Sc2HfGe7Te12 (C2/m), (110) surface / r²SCAN+rVV10 / surface formation energy 0.39 J/m²
AlPS (#62) / r2SCAN / incompressibility 32 GPa
La2O2Te (lanthanum oxytelluride) (#139), (105) face / r²SCAN+rVV10 / surface formation energy 0.93 J/m²
CoRuZr2 (#225) / r2SCAN / maximum local magnetic moment 1.52 μB / spontaneous magnetization 0.19 T / abs(P(EF)) 56 % / FM stabilisation energy against the most favourable competing order 26 meV per magnetic atom
As20OsRe8Si (#12) / r²SCAN+rVV10 / density 10.59 g/cm^3 / energy above the lowest-energy combination of other phases 46 meV atom⁻¹ / atomization energy per atom 4.68 eV atom⁻¹ / electronic DOS g(EF) 0.20 per eV per atom
villiaumite (sodium fluoride) / r2SCAN / density 2.88 g/cm^3 / energy above the lowest-energy combination of other phases -623 meV atom⁻¹ / atomization energy per atom 3.93 eV atom⁻¹ [experimental value: density = 2.8021 g/cm³ (villiaumite, X-ray), cohesive energy = 761 kJ/mol, or 3.94 eV per atom (heats of formation)]
Lu3N2Zr2 (#164) / r2SCAN / density 9.40 g/cm^3 / atomization energy per atom 5.98 eV atom⁻¹ / electronic DOS g(EF) 0.386 per eV per atom
Na5Ta12N20 (C2/m) / r2SCAN / density 9.74 g/cm^3 / energy above the lowest-energy combination of other phases 69 meV atom⁻¹ / atomization energy per atom 6.45 eV atom⁻¹ / electronic DOS g(EF) 0.18 per eV per atom